We ran HSE06//r²SCAN+rVV10 on the reaction HBr(g) → HBr(surface, split or whole) on initially bare a-HfO2 with 5.0 HBr adsorbed per nm² (1.20 nm² cell) (remark: not checked against measurements; a rebuilt layer, which a real surface needn't reach; one patch of a glass that a learned potential made) and found that its mean reaction energy (from zero up to this coverage) is -1.40 eV and its mean reaction energy (from 2.5 per nm² up to this coverage) is -0.99 eV.
When the reaction 1/2 Br2(g) → Br(surface) on initially unpassivated ruthenium (10-10) surface with bromine adsorbed to an areal density of 6.5 atoms/nm² (0.92 nm² cell) is calculated with rev-vdW-DF2//r²SCAN+rVV10 (remark: r2SCAN+rVV10 missed its lab check; r2SCAN+rVV10's magnetism here may be an artefact), the mean reaction energy (from zero up to this coverage) is -2.32 eV and the mean reaction energy (from 4.4 per nm² up to this coverage) is -1.87 eV.
When the reaction 1/2 H2(g) → H(surface) on H-adsorbed β-Si3N4(0001) (rearranged, initially bare, 2.7 atoms/nm²) (1.50 nm² cell) is calculated with RPBE//r²SCAN+rVV10 (remark: not checked against measurements; its edge-sharing tetrahedra may be unusually reactive), the mean reaction energy (from zero up to this coverage) is -1.23 eV.
We ran rev-vdW-DF2//r²SCAN+rVV10 on the reaction HF(g) → HF(surface, split or whole) on tetragonal SrTiO3(001) in a reconstructed, hydroxylated SrO-terminated form with OH shared between two Sr and lattice OH, after adsorption of 1.7 HF nm⁻² (1.21 nm² cell) (remark: not checked against measurements) and found that its mean reaction energy (from zero up to this coverage) is -1.66 eV and its mean reaction energy (from 0.8 per nm² up to this coverage) is -1.70 eV.
We ran HSE06//r²SCAN+rVV10 on the reaction O(surface) + H2S(g) → S(surface) + H2O(g) on initially bare α-MoO3(010), after replacing 1.5 O per nm² by S (1.29 nm² cell) (remark: not checked against measurements; the slab may be too thin) and found that its mean reaction energy (from zero up to this coverage) is -0.07 eV and its mean reaction energy (from 0.8 per nm² up to this coverage) is -0.08 eV.
We ran RPBE//r²SCAN+rVV10 on the reaction HCl(g) → HCl(surface, split or whole) on AlN(0001), with NH2 on three in four of the top Al atoms and NH3 on the rest, after adsorbing 8.0 HCl per nm² (1.00 nm² cell) (remark: not checked against measurements; the polar slab has an unscreened field) and found that its mean reaction energy (from zero up to this coverage) is -1.01 eV and its mean reaction energy (from 6.0 per nm² up to this coverage) is -1.12 eV.
We ran RPBE//r²SCAN+rVV10 on the reaction HCl(g) → HCl(surface, split or whole) on GaN(0001), with NH2 on three in four of the top Ga atoms and NH3 on the rest, after adsorbing 1.9 HCl per nm² (1.05 nm² cell) (remark: not checked against measurements; a rebuilt layer, which a real surface needn't reach; the polar slab has an unscreened field) and found that its mean reaction energy (from zero up to this coverage) is -1.15 eV and its mean reaction energy (from 1.0 per nm² up to this coverage) is -1.28 eV.
When the reaction Br(surface) + HF(g) → F(surface) + HBr(g) on Si(100)-(2×1), with one Br on each dimer atom, after replacing 1.7 Br per nm² by F (1.18 nm² cell) is calculated with (RPA+rSE)@PBEsol//r²SCAN+rVV10 (remark: r2SCAN+rVV10 missed its lab check on metals), the mean reaction energy (from zero up to this coverage) is -0.21 eV.
When the reaction H2S(g) → S(surface) + H2(g) on S/Ge(100), coverage 3.1 S nm⁻², adsorbed on the clean p(2×2) buckled-dimer reconstruction (1.28 nm² cell) is calculated with HSE06//r²SCAN+rVV10 (remark: r2SCAN+rVV10 missed its lab check on metals; a rebuilt layer, which a real surface needn't reach), the mean reaction energy (from zero up to this coverage) is -0.66 eV.
When the reaction O(surface) + 1/2 S2(g) → S(surface) + 1/2 O2(g) on initially bare α-Al2O3(0001), after replacing 2.9 O per nm² by S (1.37 nm² cell) is calculated with rev-vdW-DF2//r²SCAN+rVV10 (remark: not checked against measurements; a rebuilt layer, which a real surface needn't reach), the mean reaction energy (from zero up to this coverage) is 2.22 eV.
When the reaction N(surface) + 3/2 Cl2(g) → 3 Cl(surface) + 1/2 N2(g) on ZrN(100), bare before modification, with each of 4.8 N per nm² replaced by 3 Cl (0.84 nm² cell) is calculated with r²SCAN+rVV10 (remark: not checked against measurements; a rebuilt layer, which a real surface needn't reach), the mean reaction energy (from zero up to this coverage) is -5.43 eV.
We ran r²SCAN+rVV10 on the reaction 1/2 H2(g) → H(surface) on wurtzite ZnO(10-10) slab with 8.9 hydrogen atoms adsorbed per square nanometer of its initially bare face (1.34 nm² cell) (remark: not checked against measurements) and found that its mean reaction energy (from 6.0 per nm² up to this coverage) is -0.27 eV.
We ran RPBE//r²SCAN+rVV10 on the reaction H(surface) + HBr(g) → Br(surface) + H2(g) on 4H-SiC(0001):H (1 ML H on the top Si layer) after substitution of 12.2 H nm⁻² by Br (0.98 nm² cell) (remark: r2SCAN+rVV10 missed its lab check on metals; a rebuilt layer, which a real surface needn't reach; on the hexagonally stacked one of this polytype's two terraces) and found that its mean reaction energy (from zero up to this coverage) is 0.68 eV and its mean reaction energy (from 9.2 per nm² up to this coverage) is 2.17 eV.
When the reaction O(g) → O(surface) on initially unpassivated palladium (111) surface with oxygen adsorbed to an areal density of 11.4 atoms/nm² (0.79 nm² cell) is calculated with r²SCAN+rVV10 (remark: this method missed its lab check; a rebuilt layer, which a real surface needn't reach; its electronic state is in doubt; r2SCAN+rVV10's magnetism here may be an artefact), the mean reaction energy (from zero up to this coverage) is -3.82 eV.
When the reaction O(surface) + Br2(g) → 2 Br(surface) + 1/2 O2(g) on initially clean rutile SnO2(110) with 4.7 O atoms per nm² each replaced by 2 Br atoms (1.29 nm² cell) is calculated with HSE06//r²SCAN+rVV10 (remark: not checked against measurements; sensitive to the slab's thickness), the mean reaction energy (from zero up to this coverage) is 0.37 eV.
We ran r²SCAN+rVV10 on the reaction F(g) → F(surface) on initially unpassivated gold (100) surface with fluorine adsorbed to an areal density of 23.8 atoms/nm² (1.34 nm² cell) (remark: this method missed its lab check; a rebuilt layer, which a real surface needn't reach) and found that its mean reaction energy (from zero up to this coverage) is -2.63 eV.